Computed values

Calculations on Ba2AuGa (space group R3m) with r²SCAN yield a density of 5.43 g/cm^3, an E_coh of 3.17 eV per atom and a density of states at the Fermi level of 0.637 per eV per atom.